{"formula": "cluster of 5 iridium atoms on the otherwise adsorbate-free (110) face of rutile TiO2", "case": "most stable three-dimensional or standing geometry", "xc": "r2SCAN+rVV10", "remark": "depends on the slab's thickness", "shortest Ir-Ir distance in the cluster [Å]": 2.40, "minimum distance to surface O atoms [Å]": 2.03, "Q_Bader of the cluster [e]": 0.83, "total Hirshfeld spin moment of the cluster [μ_B]": 0.9, "cluster–support adhesion energy, E_adh (gas-phase cluster fixed in the adsorbed geometry as reference, positive for binding) [eV]": 8.16}
{"formula": "reaction NiBr2(g) + e⁻ → NiBr⁻(g) + Br(g)", "xc": "PBE0-D3(BJ)//ωB97X-D3(BJ)", "remark": "not checked against measurements; a ground state's spin is unsure", "Eth (thermochemical, 0 K) [eV]": 1.84}
{"formula": "gas-phase reaction MnEt(CO)5 → Mn(CO)5 + Et", "xc": "ωB97M(2)//PBE0-D3(BJ)", "bond dissociation enthalpy, ΔH_298 [kJ mol⁻¹]": 198.8}
{"formula": "surface reaction HCOOH_ads → COOH_ads + H_ads on single-crystal Ru(10-11)", "xc": "optB88-vdW//rev-vdW-DF2", "remark": "the same calculation in rev-vdW-DF2 missed its lab check", "activation energy from the adsorbed reactant [eV]": 0.17, "transition-state energy relative to the gas-phase reactant [eV]": -0.89}
{"formula": "argutite (germania)", "case": "Va_O, charge +1, spin 1/2, about C2v symmetry, nucleus: Ge with 5 O at 1.82 to 1.90 Å, with the most spin, mean of 2 alike", "xc": "PBEsol on HSE06 geometries", "remark": "this charge is never the stable one; the isotropic part lacks core polarization", "a_iso(⁷³Ge) [MHz]": -181, "anisotropic ⁷³Ge hyperfine coupling constant b (A∥ = a + 2b) [MHz]": -5.34}
{"formula": "gas-phase reaction MoF6 + H2O2 → Mo(OOH)F5 + HF", "xc": "r2SCAN-D4//ωB97X-D3(BJ)", "remark": "the same calculation in ωB97M-V missed its lab check on activation energies", "enthalpy of activation at 298 K (singlet pathway, from separated reactants) [kJ mol⁻¹]": 30.2}
{"formula": "hydroxyl-covered monoclinic HfO2(-111) with OH densities of 2.3 nm⁻² (terminal) and 2.3 nm⁻² (bridging)", "case": "surface Hf atom (bonded to 6 O, and to F of the adsorbate; 2.0 Å below the adsorbate-free surface's top heavy atom) beside reacted HF (split into F (on Hf) and H (on O)), adsorbate coverage of 0.76 per nm²", "xc": "PBEsol ΔSCF on r2SCAN+rVV10 geometries", "remark": "its lab check passed, but had no case like this; other products may be lower; less sure for a transition metal in a compound", "Hf 4f7/2 binding energy shift relative to the substrate peak [eV]": 0.14}
{"formula": "reaction Mo(CH2CCH2)Cp(CO)2* → MoCp(CO)2* + CH2CCH2* on Mo(111)", "xc": "r2SCAN+rVV10//rev-vdW-DF2", "remark": "this method puts whole depositions too far uphill", "ΔrE for separately adsorbed species [eV]": -0.32}
{"formula": "Si2N2O", "sg": "Cmc21", "case": "Co on Si's site, in its lowest form at each charge", "xc": "DD-r2SCAN", "remark": "the supercell may bias an open shell's anisotropy; not checked against measurements", "lowest of the three principal elastic dipole components, charge -2, Fermi level pinned to the VBM (positive = lattice dilation) [eV]": 9.5, "intermediate principal value of the elastic dipole tensor (positive = expansive) for charge state -2, Fermi level at the VBM [eV]": 14.3, "maximum eigenvalue of the elastic dipole tensor Pij for q = -2 and EF = E_VBM (positive = expansive) [eV]": 19.6}
{"formula": "amorphous In-Ga-Zn-O (In:Ga:Zn = 1:1:2)", "case": "O atom (bonded to 2 In, 1 Ga and 1 Zn; 2.78 Å from the defect) at an O vacancy holding one H (charge +1; as H on metal; the missing O was bonded to 1 In, 1 Ga and 2 Zn; nearest metals Zn at 1.6 Å, In at 2.0 Å, Ga at 2.5 Å, Zn at 3.1 Å and Zn at 3.3 Å)", "xc": "DFT (r2SCAN)", "remark": "such values missed their lab check; a learned potential made the glass; includes a lasting rearrangement of the glass", "¹⁷O quadrupolar coupling constant C_Q [MHz]": 3.79, "η (EFG)": 0.66}
{"formula": "a shorted capacitor of tetragonal (P4mm) KNbO3 (001) between Pd(001) electrodes", "case": "17 cation planes thick, ending in KO, fcc Pd strained to fit the film, abrupt single-domain model", "xc": "RPBE on r2SCAN+rVV10 geometries", "remark": "the same calculation in r2SCAN+rVV10 missed its lab check; includes any change in the interface's bonding", "change in electron barrier height on polarisation reversal (pointing away from the electrode minus towards it) [eV]": 0.69}
{"formula": "one P-for-Al substitution 4.0 Å deep in Al3Ti(110) with Al termination", "xc": "rev-vdW-DF2", "signed vertical distance of P above the clean slab's top atoms [Å]": -3.99, "P off-centering distance [Å]": 0.02, "shortest d(P–Ti) [Å]": 2.48, "shortest d(P–Al) [Å]": 2.92, "Bader net atomic charge Q(P) [e]": -1.49, "maximum host-atom displacement [Å]": 0.26}
{"formula": "purple gold", "sg": "No. 225", "xc": "RPBE on rescaled r2SCAN geometries", "heat of formation [eV atom⁻¹]": -0.42, "measured": "formation enthalpy -30.2 kcal/mol, or -0.437 eV/atom (298 K)"}
{"formula": "magnesia", "sg": "No. 225", "case": "Li_Mg", "xc": "DD-RSH-CAM", "remark": "a lower state may be missing; this method missed its lab check on levels", "300 K emission peak width (FWHM) for capture of a CBM electron by the 0 charge state [eV]": 0.83}
{"formula": "niobium mononitride", "sg": "No. 187", "case": "Si solute, element-rich limits at μi = μi(pure element) or where a vacancy formation energy reaches zero, other compounds neglected", "xc": "DFT (r2SCAN)", "remark": "this method missed its lab check", "Nb-rich equilibrium activation enthalpy of diffusion via V_Nb, with its most stable site as the zero of energy [eV]": 6.91, "equilibrium Ea for N-vacancy-assisted diffusion from the ground-state site, Nb-rich [eV]": 5.34, "equilibrium Ea for Nb-vacancy-assisted diffusion from the ground-state site, N-rich [eV]": 2.99, "N-rich equilibrium activation enthalpy of diffusion via V_N, with its most stable site as the zero of energy [eV]": 12.05}
{"formula": "single gas-phase pair of neutral Cr and Cu atoms", "case": "state: lowest found, energy reference: free atoms", "xc": "scalar-relativistic LDA", "remark": "not checked against measurements", "interaction potential at an internuclear distance of 2 Å [eV]": -1.795, "interaction potential at an internuclear distance of 2.2 Å [eV]": -2.159}